Simulation summary

Nb1 Ru5 (100) (space group Cmmm, orthorhombic), 5.7 Å thin film | PBEsol | surface energy σ: 3.39 J m⁻²
HgTl2SnI4 (space group C2/m), (010) surface, 4.6 Å film | r²SCAN | surface energy σ: 0.12 J m⁻²
La3 Pd1 (110) (space group Cmcm, orthorhombic), 7.3 Å thin film | HSE12 (remark: doubtful: it includes the strain energy of another functional's geometry) | surface energy σ: 0.90 J m⁻²
CdGaAsS (space group R3m), (11-20) surface, 16.2 Å film | LDA (remark: doubtful: it includes the strain energy of another functional's geometry) | surface energy σ: 0.70 J m⁻²
La1 O2 Sb1 Y1 (100) (space group I4mm, tetragonal), 3.9 Å thin film | HSE12 (remark: doubtful: it includes the strain energy of another functional's geometry) | surface energy σ: 0.80 J m⁻²
Al5 Ga1 (11-20) (space group P-6m2, hexagonal), 5.7 Å thin film | HSE06 (remark: doubtful: it includes the strain energy of another functional's geometry) | surface energy σ: 0.84 J m⁻²
CdSnO3 (space group P21/m), (010) surface, 6.5 Å film | r²SCAN | surface energy σ: 1.17 J m⁻²
Au2 Mg1 Sc1 (10-10) (space group P6₃/mmc, hexagonal), 11.8 Å thin film | r²SCAN | surface energy σ: 1.55 J m⁻²
Bi2 Mg1 Sr2 (100) (space group Cmc2₁, orthorhombic), 4.9 Å thin film | r²SCAN | surface energy σ: 0.66 J m⁻²
Ca1 Cl2 Cs2 I2 (100) (space group I4/mmm, tetragonal), 10.8 Å thin film | GAM (remark: doubtful: it includes the strain energy of another functional's geometry) | surface energy σ: 0.19 J m⁻²
Ba1 Cu2 P4 (010) (space group Fddd, orthorhombic), 5.0 Å thin film | PBEsol | surface energy σ: 0.76 J m⁻²
KNaCu2Te2 (space group P-3m1), (11-20) surface, 8.8 Å film | r²SCAN | surface energy σ: 0.43 J m⁻²